am-Al2O3 with a surface F concentration of 7.2 at./nm², surface Al atom (bonded to F and 3 O, and to C of the adsorbate; 1.4 Å below the adsorbate-free surface's top heavy atom) beside intact adsorbed AlEt3, coverage = 0.90/nm2 by r²SCAN+rVV10 (remark: one small patch, and a learned potential made the glass; the surface is metastable, as it has a lower form; partly dissociated, with a bond stretched by over 18%; a bond of the surface opens) => bond length Al-F 1.84 Å, shortest bond length Al-O 1.87 Å, longest bond length Al-O 1.97 Å, bond length Al-C (to the adsorbate) 2.00 Å